First-principles data

MgNb2S4 (Pnnm), (100) surface, 5.7 Å film; DFT-PBEsol; ionization potential 4.21 eV
TlOsO3 (11-20) surface (R-3, #148), 10.7 Å thin film; hybrid DFT (HSE06); ionization potential 4.31 eV
ordered GaP0.5As0.5, slab cut parallel to the (010) plane, ~14 Å slab cut parallel to {11-20} of the hexagonal parent structure, with Sb occupying the outermost As sites; DFT-PBEsol; ionization potential 4.77 eV
RhSr3N3 (0001) surface (P63/m, #176), 10.5 Å thin film; hybrid DFT (HSE06); ionization potential 2.99 eV